DFT results

hydroxylated monoclinic HfO2(-111), with 2.3 terminal OH and 2.3 bridging OH per nm², reaction O-H* + NbF5 → O-NbF4* + HF (first ligand exchange), 1.31 nm² cell by RPBE//r²SCAN+rVV10 (remark: r2SCAN+rVV10 missed its lab check on barriers) => ΔE_TS (vs. separated reactants) -0.52 eV, backward activation energy from the adsorbed product complex 0.06 eV
Si on Al's site near the interface of amorphous Al2O3 on amorphous InGa3Zn2O8, 0.3 Å into the amorphous InGa3Zn2O8 from interface 1, at a site bonded to 5 O by HISS (remark: one site in one model; shallow levels aren't counted) => q for E_VBM ≤ E_F ≤ E_CBM in a-InGa3Zn2O8 1 e
trigonal hafnium disulfide (HfS2) [P-3m1], cleavage along the (0001) plane, 1T, fracture plane between atomic planes 3.00 Å apart, S termination on both cleaved faces by r²SCAN+rVV10 => traction at a rigid opening displacement of 1.05 Å 1.30 GPa, traction at a rigid opening displacement of 1.4 Å 1.02 GPa, traction at a rigid opening displacement of 1.9 Å 0.68 GPa, traction at a rigid opening displacement of 2.6 Å 0.39 GPa, traction at a rigid opening displacement of 3.6 Å 0.20 GPa
amorphous oxide with a metal composition of In:Ga:Zn = 3:1:2, O atom (bonded to 3 In and 1 Zn; to 2 In and 2 Zn without the defect; 2.78 Å from the defect) at two interstitial H from a split H2 (charge 0; as one H on metal and a hydroxyl; the metals nearest to either H are Zn at 1.6 Å, Zn at 1.9 Å, Ga at 2.3 Å, Zn at 2.5 Å and In at 2.7 Å) by HSE06 on r²SCAN geometries (remark: such values missed their lab check; a learned potential made the glass; includes a lasting rearrangement of the glass; the sign means little, as η is near 1) => ¹⁷O C_Q 1.70 MHz
ZnS [F-43m], Cu on Zn's site at the Zn core of the 30° Shockley partial, Burgers vector 1/6⟨112⟩, line along ⟨110⟩, glide plane (111), core structure: glide set, unreconstructed, one defect per 15.2 Å of line by HSE06 on r²SCAN geometries (remark: not checked against measurements) => most stable charge state at the dislocation core with the Fermi level at mid-gap -1 e, stable q (bulk site, E_F − E_V = E_g/2) -1 e, 0/-1 charge-state transition energy in the bulk crystal, away from the dislocation, referenced to the bulk valence band edge 1.05 eV
transition state for diffusion of H into the Si/Ti-terminated C54-TiSi2(131) surface, axes a < b < c, the most weakly bound atom of an adsorbed layer of 9.5 H atoms/nm² (7 per cell), with the others left on the surface, between its most stable site up to 2.15 Å deep and that 2.15 to 4.3 Å deep by rev-vdW-DF2 => wavenumber ν̃ of the lower of two localised H modes across the path in a static lattice 1222 1/cm, upper transverse-mode frequency of hydrogen in the rigid-lattice approximation 1629 1/cm
amorphous oxide with a metal composition of In:Ga:Zn = 1:4:1, In atom (with a share of the trapped electrons; neighbours O at 2.22, 2.31, 2.32 and 2.45 Å; nearest metal In at 2.84 Å; 3.53 Å from the defect) at interstitial H (charge -1; as a hydroxyl; nearest metals Zn at 2.7 Å, In at 2.7 Å, In at 3.1 Å, Zn at 3.2 Å and Ga at 3.3 Å) by HSE06 on r²SCAN geometries (remark: such values missed their lab check, which had only other elements; a learned potential made the glass; metals trap two of the electrons, and in HSE06 such forms are almost never as stable as charge +1) => ¹¹⁵In nuclear quadrupole coupling constant (C_Q) -346 MHz, EFG asymmetry parameter η 0.53
c-boron nitride, Co substitutional on B, charge 0, spin 1, about Cs symmetry, nucleus: B with 4 N at 1.55 to 1.58 Å, 2.59 Å from the atom with the most spin, mean of 2 alike by DD-PBE0 on HSE06 geometries => isotropic ¹¹B hyperfine coupling constant 1.89 MHz, dipolar hyperfine coupling T of ¹¹B (A∥ = a_iso + 2T) 1.25 MHz, C_Q(¹¹B) -0.20 MHz, spin density integrated over the atom's Voronoi cell 0.004 electrons